According to HSE06//r2SCAN+rVV10, amorphous SiO$_2$ with free OH (rearranged, 4.1 HF adsorbed per nm²) (lateral cell area of 1.45 nm²) (remark: a rebuilt layer, which a real surface needn't reach; one patch of a glass that a learned potential made) has a lowest unoccupied state in the upper half of the slab, referenced to the vacuum level of -1.47 eV.